First-principles data

We ran HSE06 on SrMnSn [P4/nmm] (remark: not the ground state) and found that its near-Fermi-level density of states (DOS, window half-width ≈ 0.4 eV) is 0.269 states/eV per atom, its spin polarization around the Fermi energy is -33.44 % and its highest spin magnetic moment among all atomic sites is 4.640 μ_B.